Simulation summary

Ga4TeSeS2 (P3m1, #156); PBE+D3(BJ) (remark: doubtful: the gap is so narrow that the bands may be inverted); average electron effective mass: 0.15 m₀
SnGeBi4S8, sheet; PW91; average electron effective mass: 0.16 m₀
BaPbSn2O6 (P4/mmm, #123); PBEsol; average electron effective mass: 0.23 m₀
ordered Ga0.8Al0.2Sb (I-4, #82); PBE; average electron effective mass: 0.02 m₀